Calculated properties

1. clean α-Al$_2$O$_3$(1$\bar{1}$02) surface, surface Al atom (bonded to 5 O, and to Cl of the adsorbate; 0.2 Å below the adsorbate-free surface's top heavy atom; one of 2 alike) beside intact adsorbed HfCl4, areal coverage of 0.82 per square nanometer: PBEsol ΔSCF on r2SCAN+rVV10 geometries (remark: its lab check passed, but had no case like this; its calibration, in a metal, may not carry over) BE(Al 2p3/2) relative to E$_{vac}$ of the surface prior to adsorption (single-line experimental calibration) 78.99 eV
2. bare AlN(10-10), surface Al atom (bonded to 3 N, and to N of the adsorbate; level with the adsorbate-free surface's top heavy atom; one of 3 alike) beside the adsorbed product of the step Ti(NMe2)4 → Ti(NMe2)3* + NMe2*, coverage 1.08 per nm²: HSE06 ΔSCF on r2SCAN+rVV10 geometries (remark: its lab check passed, but had no case like this; its calibration, in a metal, may not carry over; the product may have lower forms) BE(Al 2p3/2) relative to E$_{vac}$ of the surface prior to adsorption (single-line experimental calibration) 77.80 eV
3. bare Al(111) surface, surface Al atom (bonded to 8 Al, and to N of the adsorbate; 0.1 Å above the adsorbate-free surface's top heavy atom; one of 2 alike) beside intact adsorbed NO, areal coverage of 0.91 per square nanometer: PBEsol ΔSCF on r2SCAN+rVV10 geometries (remark: its lab check passed, but had no case like this; at best metastable, as a reacted form is lower) Al 2p3/2 core-level binding energy relative to E$_F$ (calibrated against one experimental peak) 72.78 eV, binding energy offset of the aluminum 2p3/2 photoemission peak from the substrate's own peak 0.13 eV
4. β-Si$_3$N$_4$(0001) carrying 6.0 F nm⁻² and 6.0 NH nm⁻², Al atom (bonded to 3 Cl, and to F of the surface) of intact adsorbed AlCl3, areal coverage of 0.67 per square nanometer: PBEsol ΔSCF on r2SCAN+rVV10 geometries (remark: its lab check passed, but had no case like this; its calibration, in a metal, may not carry over) BE(Al 2p3/2) relative to E$_{vac}$ of the surface prior to adsorption (single-line experimental calibration) 80.71 eV
5. pristine NiAl(110), surface Al atom (bonded to 6 Ni and 2 Al, and to Cl of the adsorbate; 0.1 Å above the adsorbate-free surface's top heavy atom) beside intact adsorbed WOCl4, areal coverage of 1.08 per square nanometer: r2SCAN ΔSCF on r2SCAN+rVV10 geometries (remark: its lab check passed, but had no case like this; partly dissociated, with a bond stretched by over 18%; its calibration, in a metal, may not carry over) Al 2p3/2 core-level binding energy relative to E$_F$ (calibrated against one experimental peak) 72.83 eV
6. hydroxylated α-cristobalite SiO$_2$(101) (single silanols, 4.9 OH/nm²), Al atom (in C2H6AlO; bonded to O and C, and to 2 O of the surface) of the adsorbed product of the step O-AlMe2* + N2O → O-AlMe(OMe)* + N2 (earlier: AlMe3 monomer binds at O-H and loses Me as CH4), areal coverage of 0.61 per square nanometer: PBEsol ΔSCF on r2SCAN+rVV10 geometries (remark: its lab check passed, but had no case like this; its calibration, in a metal, may not carry over; the product may have lower forms) BE(Al 2p3/2) relative to E$_{vac}$ of the surface prior to adsorption (single-line experimental calibration) 79.41 eV
7. H/Si$_{0.5}$Ge$_{0.5}$(100)-(2×1) with two H per dimer, one on each atom, Al atom (in C2H6Al; bonded to 2 C, and to Si of the surface) of the adsorbed product of the step Si-H* + AlMe3 → Si-AlMe2* + CH4, areal coverage of 0.82 per square nanometer: PBEsol ΔSCF on r2SCAN+rVV10 geometries (remark: its lab check passed, but had no case like this; one random arrangement of the alloy; its calibration, in a metal, may not carry over; the product may have lower forms) BE(Al 2p3/2) relative to E$_{vac}$ of the surface prior to adsorption (single-line experimental calibration) 77.92 eV